Calculated properties

According to LDA, MgB2GeO6 (R-3) (+1.5% shear strain between [1-100] and [0001]) has an electron band mass of 1.24 mₑ.

According to r2SCAN+D3(BJ), XeN2O4F2 (P-1) has a bulk modulus K of 11 GPa.

According to HSE06, LiS (P6_3/mmc) (+4.5% biaxial strain in the (0001) plane) has a strain perpendicular to the (0001) plane of -0.425 %.

At the PET-MAD-S 1.6 (machine-learned potential) level, Pd2CoSn4 (C2/m) (+3% biaxial strain in the (001) plane) shows a cell volume per atom of 20.4 Å3/atom.

At the PBEsol level, AgPtSr2 (R3m) shows a lowest optical-branch frequency at the BZ center (negative for an imaginary mode) of 64.09 cm-1.

According to rVV10, C6Cl8O4 (P-1) has a formation enthalpy of -0.49 eV atom⁻¹.

According to PBEsol, Zn7Pt (Fm-3m) (+1% biaxial strain in the (110) plane) (remark: doubtful: the k-mesh, or the interpolation on it, may be too coarse) has a cell volume per atom of 14.0 Å3/atom.

At the SCAN level, KAlSe2 (C2/c) shows a hole eff. mass (directional harmonic avg.) of 1.094 mₑ.

According to r2SCAN+rVV10, gray As (R-3m) (+4.5% uniaxial strain along [11-20], other dimensions held) (remark: doubtful: the k-mesh, or the interpolation on it, may be too coarse) has a D(E) averaged from about 0.2 eV below to about 0.2 eV above EF of 0.086 states/eV per atom.

At the PBEsol level, NbZnF6 (Fm-3m) (-1% biaxial strain in the (001) plane) shows an energy difference ΔE with respect to the unstrained lattice of 2.735 meV/atom and a mean in-plane normal stress in the tension-positive convention of -2.341 GPa.

According to LDA, SnGeSeTe (R3m) (remark: doubtful) has a hole eff. mass (directional harmonic avg.) of 0.194 mₑ.

According to vdW-DF-cx, C5H3I2N (Fmm2) has a calculated E_gap of 3.14 eV.

At the AM05 level, Rh4Hf4Sb3As (P-43m) (on the lattice of Ti4Rh4Sb3As) shows a calculated lowest direct bandgap of 1.344 eV.

According to rev-vdW-DF2, MnPb2Te4 (R-3m) has a net magnetization of 0.49 μB/atom.

According to WC, SnNiPt2 (P4/mmm) has a calculated E_gap of 0.00 eV.

According to PET-OMat-S+D3(BJ) (machine-learned potential), Zn2Cd4S3Te3 (P3m1) has a formation enthalpy of -0.52 eV atom⁻¹.

At the HSEsol level, Bi2MnBa3O9 (P-3m1) shows a D(E) averaged from about 0.4 eV below to about 0.4 eV above EF of 0.071 states/eV per atom, a spin polarization near the Fermi level of 10.69 % and a max. atomic spin moment ms of 3.060 μ_B.

According to PBEsol, CuGa3As2Se2 (P-4m2) has a bulk modulus K of 69 GPa.

At the rVV10 level, C8H14O4 (P1) (at 1 GPa) shows a unit cell dimension a of 5.503 Å, a unit-cell edge length b of 5.952 Å, a c lattice constant of 6.432 Å, a D_calc of 1.457 g cm⁻³, an average nearest-neighbour interatomic distance of 1.104 Å and a shortest bond length from C to its first coordination sphere of 1.096 Å.

At the r2SCAN level, Sc6Si2BC (C2/m) shows a D(E) averaged from about 0.2 eV below to about 0.2 eV above EF of 0.707 states/eV per atom.

At the PBEsol level, C40 CrSi2 (P6222) shows a lowest optical-branch frequency at the BZ center (negative for an imaginary mode) of 205.3 cm-1.

At the PBEsol level, AlGaSc2N4 (I-4) (+3% uniaxial strain along [110], other dimensions held) shows a static k value of 12.2.

At the HSE06+D3(BJ) level, C22H18N2O2S4 (P2_1/c) (at 2 GPa) (remark: doubtful: the cell isn't fully relaxed; without LO-TO splitting) shows a top zone-centre optical mode of 3240 cm-1.

According to PBEsol, SnFe2Ti (P4/mmm) (on the lattice of TiFe2Al) has a net magnetization of 0.00 μB/atom.

At the PBEsol level, AuLiRb2H6 (I4/mmm) shows a unit cell dimension a of 5.617 Å, a c lattice constant of 9.685 Å, a D_calc of 4.140 g cm⁻³ and an average nearest-neighbour interatomic distance of 1.934 Å.

According to mBEEF, RhPd3La4 (P-1) (P1 order with 50% unlike pairs) (remark: doubtful: it includes the strain energy of another functional's geometry) has a relative energy vs. Cm ordering of -2.954 meV/atom.

At the HSE03 level, wurtzite MgTe (P6_3mc) (+1.8% shear strain between [1-100] and [11-20]) shows an electron band mass of 0.18 mₑ.

According to HSE06, AlInIr4Mn2 (P4/mmm) (remark: doubtful: it includes the strain energy of another functional's geometry) has a formation enthalpy of -0.55 eV atom⁻¹.

According to PBEsol+D3(BJ), C12H12N2S2 (P-1) (at 3 GPa) has a calculated lowest direct bandgap of 2.327 eV.

According to HSE12s, Co3FeSi2 (C2/m) (at 7.5 GPa) has a D(E) averaged from about 0.2 eV below to about 0.2 eV above EF of 0.088 states/eV per atom, a spin polarization near the Fermi level of 97.33 % and a max. atomic spin moment ms of 3.414 μ_B.

At the rVV10 level, RbAsH6 (Pmmm) (at 2.5 GPa) shows a cell volume per atom of 12.4 Å3/atom.

According to r2SCAN, Rh2CaSrO6 (C2/m) has a formation enthalpy of -1.88 eV atom⁻¹.